compound; space group; functional; result
RaRhCuH6; Pbcm, orthorhombic; r2SCAN; "crystal density 6.39 g/cm^3; energy above the lowest-energy combination of other phases -9 meV atom⁻¹; cohesive energy per atom 3.12 eV per atom"
TaNb2C3; P63/mmc, hexagonal; r2SCAN; "crystal density 9.95 g/cm^3; energy above the lowest-energy combination of other phases 11 meV atom⁻¹; cohesive energy per atom 7.94 eV per atom; DOS(E_F) 0.25 per eV per atom"
PdPb2Se; R-3m, rhombohedral; r2SCAN+rVV10; "crystal density 10.11 g/cm^3; energy above the lowest-energy combination of other phases 202 meV atom⁻¹; cohesive energy per atom 3.62 eV per atom; DOS(E_F) 0.34 per eV per atom"
YMgCo4; F-43m, cubic; r2SCAN; "crystal density 6.70 g/cm^3; energy above the lowest-energy combination of other phases 24 meV atom⁻¹; cohesive energy per atom 4.19 eV per atom; DOS(E_F) 1.08 per eV per atom"